First-principles data

Compound, Method, Work of separation W_sep [J m-2], Shortest distance across the interface [Å], Interface dipole [eV]
trigonal Li2CeP2 (0001) on top of rhombohedral RbTbSe2 (0001), r²SCAN+rVV10, 0.285, 3.18, 1.42
cubic strontium oxide (100) on top of tetragonal rubidium tetrafluoroaluminate (001), r²SCAN+rVV10, 0.283, 2.80, 0.817
P-3m1 Sm2O2S(01-11) on P42/mnm TiO2(100), r²SCAN+rVV10, 0.786, 1.80, -0.878
"tetragonal InGaAs2 (100) [zincblende (110)] on top of tetragonal barium orthostannate (001), fit 2", r²SCAN+rVV10, 0.549, 2.17, 2.40